DFT results

MACE-MPA-0+D3(BJ) (machine-learned potential) gives In<sub>2</sub>GaAlAs<sub>3</sub>P (Cm) ((001) plane strained biaxially by -2%) an average volume per atom of 24.5 Å³/atom.
HSE gives NaAg<sub>4</sub>Br<sub>5</sub> (I4/mmm) ((001) plane strained biaxially by +1.6%) a cell parameter a of 4.209 Å, a unit-cell edge length c of 28.80 Å, a theoretical density of 5.558 g/cm3, a mean nearest-neighbor separation of 2.864 Å, a smallest first-neighbour distance of silver of 2.843 Å and a distance from silver to the furthest atom in its first coordination sphere of 2.977 Å.
M11 gives Zn<sub>4</sub>S<sub>2</sub>SeTe (Cm) (same cell size and shape as Sn<sub>4</sub>S<sub>2</sub>SeTe) a calculated smallest direct gap of 6.659 eV.
TASK predicts that CaLaAsTe (R3m) has a CBM effective mass of 0.39 m_e.
HSE gives IrGe<sub>2</sub> (I4/mcm) a density of states within about 0.2 eV of the Fermi energy of 0.295 states/eV per atom and a structural energy difference relative to the Fm-3m form of 58.97 meV atom⁻¹.
optB88-vdW gives Ag<sub>3</sub>B (P6<sub>3</sub>22) a density of states within about 0.2 eV of the Fermi energy of 0.145 states/eV per atom.
PBEsol on HSE06 bands + SOC predicts that CdZnSSe (R3m) (uniaxial strain ε = -4.5% along [0001]) has a 300 K electron mobility averaged over x, y and z of 441.2 cm²/(V s), an electron mobility along the stress direction at 300 K of 433.3 cm²/(V s), a μ<sub>n</sub> (⊥ stress, avg., 300 K) of 445.1 cm²/(V s), a p-type carrier mobility at 300 K (orientational average) of 64.71 cm²/(V s), a hole mobility parallel to the applied stress at 300 K of 23.19 cm²/(V s) and a mean hole mobility transverse to the applied stress at 300 K of 85.47 cm²/(V s).
r2SCAN+D3(BJ) predicts that Sn<sub>4</sub>S<sub>7</sub>Se (Cm) has a lowest zone-center optical phonon frequency (negative if imaginary) of 24.68 cm-1.